Simulation summary

r2SCAN molecular dynamics predicts that the recoil ejection of SiH from the surface of Si(111), with one H on each top Si atom, then modified (added H: 1.7 per nm²) (SiH group with 3 Si–Si bonds to the solid and its Si at 1.50 Å below the outermost atom, launched as a whole with 9.896 eV along the outward normal, 1.15 nm² surface cell, T = 0 K, single trajectory) has a kinetic energy of the SiH along the normal (at 6.73 fs) of 9.09 eV, a kinetic energy of the SiH along the normal (at 13.92 fs) of 6.90 eV, a kinetic energy of the SiH along the normal (at 22.43 fs) of 4.30 eV, a kinetic energy of the SiH along the normal (at 33.52 fs) of 2.09 eV, a kinetic energy of the SiH along the normal (at 47.79 fs) of 0.99 eV and a kinetic energy of the SiH along the normal (at 70.28 fs) of 0.61 eV.